DFT results

DFT (r2SCAN) predicts that intermetallic Au3Sn4 [C2/m] has an interband ε2 at 0.5 eV of 91, an interband ε2 at 0.75 eV of 73, an interband ε2 at 1 eV of 58, an interband ε2 at 1.25 eV of 44, an interband ε2 at 1.5 eV of 37 and an interband ε2 at 2 eV of 24.
DFT (r2SCAN) predicts that intermetallic Sr3Au2 [P4/mbm] has an interband ε2 at 0.5 eV of 54, an interband ε2 at 0.75 eV of 50, an interband ε2 at 1 eV of 40, an interband ε2 at 1.25 eV of 28, an interband ε2 at 1.5 eV of 19 and an interband ε2 at 2 eV of 7.8.
DFT (r2SCAN) predicts that NiPdTe (nickel palladium telluride) [Pnma] has an interband ε2 at 3 eV of 11 and an interband ε2 at 5 eV of 6.3.
DFT (r2SCAN) gives intermetallic Hf6Os7Al16 [Fm-3m] an interband ε2 at 0.5 eV of 82, an interband ε2 at 0.75 eV of 75, an interband ε2 at 1 eV of 48, an interband ε2 at 1.25 eV of 29, an interband ε2 at 1.5 eV of 19 and an interband ε2 at 2 eV of 16.
DFT (r2SCAN) gives Sc2Rh5InGe2 [P4/mbm] an interband ε2 at 0.5 eV of 61, an interband ε2 at 0.75 eV of 46, an interband ε2 at 1 eV of 30, an interband ε2 at 1.25 eV of 28, an interband ε2 at 1.5 eV of 22 and an interband ε2 at 2 eV of 20.
r2SCAN+rVV10 gives Ba2AuAt [R-3m] an interband ε2 at 0.5 eV of 45, an interband ε2 at 0.75 eV of 18, an interband ε2 at 1 eV of 15, an interband ε2 at 1.25 eV of 5.9, an interband ε2 at 1.5 eV of 4.7 and an interband ε2 at 2 eV of 4.8.
DFT (r2SCAN) predicts that PdAgSb4 [P21/c] has an interband ε2 at 0.5 eV of 54, an interband ε2 at 0.75 eV of 40, an interband ε2 at 1 eV of 51, an interband ε2 at 1.25 eV of 44, an interband ε2 at 1.5 eV of 40 and an interband ε2 at 2 eV of 28.
DFT (r2SCAN) gives Nb6GaSb (niobium gallium antimonide) [Pm-3] an interband ε2 at 3 eV of 22 and an interband ε2 at 5 eV of 11.
r2SCAN+rVV10 gives intermetallic NiBi2 [Pnma] an interband ε2 at 3 eV of 20 and an interband ε2 at 5 eV of 7.3.
DFT (r2SCAN) predicts that Y5ZnSe4 (yttrium zinc selenide) [I4/m] has an interband ε2 at 0.5 eV of 30, an interband ε2 at 0.75 eV of 30, an interband ε2 at 1 eV of 24, an interband ε2 at 1.25 eV of 21, an interband ε2 at 1.5 eV of 15 and an interband ε2 at 2 eV of 8.1.
DFT (r2SCAN) gives SrPd12P6 [R-3m] an interband ε2 at 0.5 eV of 52, an interband ε2 at 0.75 eV of 50, an interband ε2 at 1 eV of 38, an interband ε2 at 1.25 eV of 23, an interband ε2 at 1.5 eV of 23 and an interband ε2 at 2 eV of 13.
DFT (r2SCAN) predicts that Ni2PdB [Cmcm] has an interband ε2 at 0.5 eV of 95, an interband ε2 at 0.75 eV of 63, an interband ε2 at 1 eV of 42, an interband ε2 at 1.25 eV of 35, an interband ε2 at 1.5 eV of 28 and an interband ε2 at 2 eV of 18.
DFT (r2SCAN) gives intermetallic CaLaPdGa [Amm2] an interband ε2 at 3 eV of 7.5 and an interband ε2 at 5 eV of 5.8.
DFT (r2SCAN) gives intermetallic CaYPt4 [F-43m] an interband ε2 at 0.5 eV of 39, an interband ε2 at 0.75 eV of 58, an interband ε2 at 1 eV of 34, an interband ε2 at 1.25 eV of 33, an interband ε2 at 1.5 eV of 19 and an interband ε2 at 2 eV of 20.
r2SCAN+rVV10 gives Ra2NiSb2 (radium nickel antimonide) [C2/m] an interband ε2 at 3 eV of 7.6 and an interband ε2 at 5 eV of 6.5.
DFT (r2SCAN) predicts that intermetallic Y3Au4Sn4 [Immm] has an interband ε2 at 3 eV of 20 and an interband ε2 at 5 eV of 6.9.
DFT (r2SCAN) gives Mg4Ir2GeSi [P-6m2] an interband ε2 at 3 eV of 8.5 and an interband ε2 at 5 eV of 9.7.
DFT (r2SCAN) gives Ni4CuGa3 [P4/mmm] an interband ε2 at 0.5 eV of 54, an interband ε2 at 0.75 eV of 21, an interband ε2 at 1 eV of 15, an interband ε2 at 1.25 eV of 16, an interband ε2 at 1.5 eV of 15 and an interband ε2 at 2 eV of 12.
DFT (r2SCAN) predicts that Pr2Pd2Cd [P4/mbm] has an interband ε2 at 3 eV of 13 and an interband ε2 at 5 eV of 6.4.
DFT (r2SCAN) gives intermetallic La2Cu7Al3 [P2/m] an interband ε2 at 0.5 eV of 95, an interband ε2 at 0.75 eV of 59, an interband ε2 at 1 eV of 38, an interband ε2 at 1.25 eV of 26, an interband ε2 at 1.5 eV of 19 and an interband ε2 at 2 eV of 11.
DFT (r2SCAN) predicts that intermetallic Zr3Sn [Pmmn] has an interband ε2 at 0.5 eV of 75, an interband ε2 at 0.75 eV of 55, an interband ε2 at 1 eV of 37, an interband ε2 at 1.25 eV of 29, an interband ε2 at 1.5 eV of 24 and an interband ε2 at 2 eV of 23.
DFT (r2SCAN) predicts that intermetallic Sc2NiAu3 [P4mm] has an interband ε2 at 0.5 eV of 23, an interband ε2 at 0.75 eV of 15, an interband ε2 at 1 eV of 15, an interband ε2 at 1.25 eV of 13, an interband ε2 at 1.5 eV of 12 and an interband ε2 at 2 eV of 13.
DFT (r2SCAN) predicts that NiSnSe (nickel tin selenide) [Pca21] has an interband ε2 at 3 eV of 20 and an interband ε2 at 5 eV of 8.1.
DFT (r2SCAN) gives intermetallic Hf2FeZn [P4/mmm] an interband ε2 at 3 eV of 18 and an interband ε2 at 5 eV of 10.
DFT (r2SCAN) predicts that intermetallic SrPd2Al3 [P6/mmm] has an interband ε2 at 3 eV of 8.6 and an interband ε2 at 5 eV of 5.7.
r2SCAN+rVV10 predicts that NaTlAu2Te2 (sodium thallium gold telluride) [P-3m1] has an interband ε2 at 0.5 eV of 11, an interband ε2 at 0.75 eV of 10, an interband ε2 at 1 eV of 8.7, an interband ε2 at 1.25 eV of 7.2, an interband ε2 at 1.5 eV of 6.3 and an interband ε2 at 2 eV of 5.5.
DFT (r2SCAN) gives intermetallic La2IrAu3Al4 [P-4m2] an interband ε2 at 3 eV of 7.8 and an interband ε2 at 5 eV of 8.1.
DFT (r2SCAN) predicts that half-Heusler TiPdSb has an interband ε2 at 0.5 eV of 20, an interband ε2 at 0.75 eV of 11, an interband ε2 at 1 eV of 8.5, an interband ε2 at 1.25 eV of 8.5, an interband ε2 at 1.5 eV of 8.2 and an interband ε2 at 2 eV of 14.
DFT (r2SCAN) gives BaAu3Ga [P4/nmm] an interband ε2 at 0.5 eV of 77, an interband ε2 at 0.75 eV of 46, an interband ε2 at 1 eV of 29, an interband ε2 at 1.25 eV of 20, an interband ε2 at 1.5 eV of 12 and an interband ε2 at 2 eV of 11.
DFT (r2SCAN) predicts that Ra2Ge [Pnma] has an interband ε2 at 0.5 eV of 2.2, an interband ε2 at 0.75 eV of 3.9, an interband ε2 at 1 eV of 7.3, an interband ε2 at 1.25 eV of 15, an interband ε2 at 1.5 eV of 22 and an interband ε2 at 2 eV of 21.
DFT (r2SCAN) gives Y4GeS3 [R-3m] an interband ε2 at 0.5 eV of 14, an interband ε2 at 0.75 eV of 28, an interband ε2 at 1 eV of 31, an interband ε2 at 1.25 eV of 13, an interband ε2 at 1.5 eV of 7.5 and an interband ε2 at 2 eV of 6.4.
DFT (r2SCAN) gives CaRhP (calcium rhodium phosphide) [I41md] an interband ε2 at 0.5 eV of 53, an interband ε2 at 0.75 eV of 27, an interband ε2 at 1 eV of 23, an interband ε2 at 1.25 eV of 27, an interband ε2 at 1.5 eV of 24 and an interband ε2 at 2 eV of 15.